Computed values

Compound & Space group & Functional & Formation energy [eV/atom] \\
\hline
ordered Sr$_{0.5}$Ca$_{0.5}$TiO$_{3}$ & Imm2 & PBE & -3.14 \\